{"formula": "PtNiSi2", "sg": "Pm", "xc": "r²SCAN+SOC", "density of states N(E) averaged over approximately EF ± 0.4 eV [states/eV per atom]": 0.259}
{"formula": "triclinic GeSi3Ti2Zr2", "sg": "#1", "case": "Si-site Sb (site 2 of 3), 1-in-12 replacement", "xc": "PBEsol", "density of states N(E) averaged over approximately EF ± 0.4 eV [states/eV per atom]": 0.454}
{"formula": "Al4HfZrC5", "sg": "R3m", "case": "N substituting for C (site 4 of 5), 20% N", "xc": "PBEsol", "density of states N(E) averaged over approximately EF ± 0.4 eV [states/eV per atom]": 0.084}
{"formula": "monoclinic Al2C3Zr5", "sg": "#12", "case": "Zr-site Ti (site 3 of 3), 1-in-15 replacement", "xc": "PBEsol", "density of states N(E) averaged over approximately EF ± 0.4 eV [states/eV per atom]": 0.357}